When NiMn3 in Pm-3m, cubic is calculated with PBEsol+DMFT, the maximum dynamically screened moment of a d shell in the paramagnetic state is 0.763 Bohr magnetons, the max. d-shell μ_inst is 2.168 Bohr magnetons and the mass enhancement m*/m is 1.948. We ran r2SCAN on ZnMg4O5 in I4/m, tetragonal and found that its formation energy from the elements is -2.69 eV/atom. We ran LDA on MoNaLiO4 in I-4, tetragonal and found that its computed bandgap is 4.44 eV. When Zn7CdSe2Te6 in Pmm2, orthorhombic is calculated with Stillinger-Weber (force field), the volume is 27.6 Å3/atom. We ran rev-vdW-DF2 on BN (boron nitride) in Fmm2, orthorhombic (ε_biax = +1% in the (010) plane) and found that its wavenumber of the lowest-lying optical phonon at the Brillouin zone centre (negative if imaginary) is 748.4 cm⁻¹. We ran optB86b-vdW on AlPt7 in Fm-3m, cubic and found that its volume is 15.2 Å3/atom. We ran HSE06 on Zn2AuCaSi in I4mm, tetragonal ([100] axis strained by -3.6%, remaining dimensions unchanged) and found that its density of states N(E) averaged over approximately EF ± 0.2 eV is 0.279 states/eV per atom, its E_strained − E_unstrained is 10.65 meV per atom and its σ (uniaxial, tension positive) is -4.942 GPa. When ZnFeMn2 in P4/mmm, tetragonal is calculated with HISS (remark: doubtful: it relaxed to a cell whose proportions differ from the given one's by over 8%; without LO-TO splitting), the top zone-centre optical mode is 250 cm⁻¹. We ran PBEsol on Al3RhY3Ge2 in P-62m, hexagonal and found that its bulk modulus B0 is 102 GPa. When Ca3As2P in P-62m, hexagonal ([0001] axis strained by +1.5%, remaining dimensions unchanged) is calculated with SevenNet-0 (machine-learned potential) (remark: without LO-TO splitting), the top zone-centre optical mode is 379 cm⁻¹. We ran r2SCAN on PdPtNi2V2 in Pmm2, orthorhombic (ε_biax = -1% in the (100) plane) and found that its wavenumber of the lowest-lying optical phonon at the Brillouin zone centre (negative if imaginary) is 78.52 cm⁻¹. When BAl4N2As3 in I-4m2, tetragonal is calculated with PET-OMAD-S (machine-learned potential), the Hill-averaged shear modulus GH is 54.00 GPa, the Young's modulus (Voigt–Reuss–Hill average) is 140.0 GPa, the stiffness matrix element C11 is 166.2 GPa, the stiffness matrix element C12 is 81.61 GPa, the stiffness matrix element C13 is 94.82 GPa and the stiffness matrix element C33 is 154.9 GPa. When famatinite Cu3SbS4 ((100)-plane biaxial strain: +2.4%, cell clamped out of plane) is calculated with WC, the computed bandgap is 0.00 eV. In experiments on unstrained Cu3SbS4 (famatinite, I-42m), the band gap is 0.74 eV (298 K). We ran AM05 on CuRh2Si in P4/mmm, tetragonal and found that its density of states N(E) averaged over approximately EF ± 0.2 eV is 0.412 states/eV per atom and its avg. Fermi velocity vF is 4.584 10⁵ m/s. When TiRu2IrAl2 in Cmmm is calculated with r2SCAN, the computed bandgap is 0.00 eV. When Bi2ZnMg2 in P3m1, trigonal is calculated with PBEsol (remark: without LO-TO splitting), the top zone-centre optical mode is 245 cm⁻¹. When MgAl2GeN4 in I-42m (+3% biaxial strain in the (100) plane) is calculated with r2SCAN, the volume is 11.3 Å3/atom. When beta-cristobalite-type germanium(IV) oxide in I-42d, tetragonal ((001)-plane biaxial strain: +3%, cell clamped out of plane) is calculated with PBEsol, the E_strained − E_unstrained is 4.003 meV per atom and the mean in-plane stress (negative in compression) is 1.549 GPa. When BiNaTe2 in R-3m, rhombohedral is calculated with MACE-MPA-0 (machine-learned potential), the volume is 33.6 Å3/atom. When AlIn2YN4 in Pm, monoclinic is calculated with r2SCAN, the orientationally averaged effective hole mass (harmonic average) is 1.494 m_e. When Au2B in P63/mmc, hexagonal is calculated with PET-OMat-S (machine-learned potential) (remark: without LO-TO splitting), the top zone-centre optical mode is 415 cm⁻¹. When SnSr2Ge2 in P2/m, monoclinic is calculated with vdW-DF3-opt2, the density of states N(E) averaged over approximately EF ± 0.4 eV is 0.393 states/eV per atom. When V2ZrCN2 in Imm2, orthorhombic is calculated with PBEsol, the volume is 9.8 Å3/atom. We ran r2SCAN on eta-AuSn4 in Ccce (-1.6% biaxial strain in the (010) plane) and found that its maximum distance from Sn to its first-shell neighbors is 3.060 Å and its out-of-plane strain normal to (010) is 1.689 %. We ran r2SCAN on BaPtTeO6 in P312 and found that its a-axis lattice constant is 5.256 Å, its unit cell dimension c is 5.831 Å, its volumetric mass density is 6.619 g cm⁻³ and its nearest-neighbor distance averaged over all atoms is 2.038 Å. When LaCu2InO4 in P-3m1 is calculated with r2SCAN+rVV10, the volume is 15.9 Å3/atom. When ZrCaP2O8 in C2/m, monoclinic (in the SrZrP2O8 lattice) is calculated with RS-DDH, the computed bandgap is 7.19 eV. We ran HSE06 on TiNbGe in I4/mmm and found that its density of states N(E) averaged over approximately EF ± 0.2 eV is 0.441 states/eV per atom. When Sc8Si5C in I-4, tetragonal is calculated with r2SCAN+D3(BJ), the density of states N(E) averaged over approximately EF ± 0.4 eV is 0.410 states/eV per atom. We ran SG4 on SrScSb in I4/mmm and found that its wavenumber of the lowest-lying optical phonon at the Brillouin zone centre (negative if imaginary) is 74.31 cm⁻¹. We ran PET-OMat-S (machine-learned potential) on Ni7Ge in Fm-3m, cubic (ε_biax = +1.2% in the (001) plane) and found that its wavenumber of the lowest-lying optical phonon at the Brillouin zone centre (negative if imaginary) is 108.4 cm⁻¹. When V2Cu4RbCsS8 in Pm, monoclinic is calculated with HSE06, the computed bandgap is 2.20 eV.